formula  system  theory  remark  ΔE_rxn for passivation at E_F = (E_C + E_V)/2 of GaN (molecular F₂ reservoir, negative = exothermic) [eV]  passivation reaction energy (negative if exothermic) from HF, releasing 1/2 H₂, Fermi level at mid-gap of GaN [eV]
V_N–F complex near the Al₂O₃/GaN(0001) interface  depth 0.9 Å in the GaN, N-polar (000-1) face against Al₂O₃, interface 2  DFT-r2SCAN  one site in one model; not checked against measurements  -4.64  -1.82